We ran PBEsol on manganese orthostannate (Mn2SnO4) (Cmmm, #65) (remark: doubtful) and found that its hole mass (harmonic mean over directions) is 1.003 m_e.
When PbBrI (R-3m, #166) (at 1 GPa) is calculated with r2SCAN+D3(BJ), the lowest optical phonon at the zone centre (negative if imaginary) is 20.79 cm⁻¹.